First-principles data

- Cd6SSe2Te3 (space group P3m1): Stillinger-Weber (force field) minimum optical phonon frequency ω_min at the Γ point (imaginary modes negative) 29.06 cm⁻¹
- cadmium(II) bromide (space group P3m1): r2SCAN+D3(BJ) minimum optical phonon frequency ω_min at the Γ point (imaginary modes negative) 15.55 cm⁻¹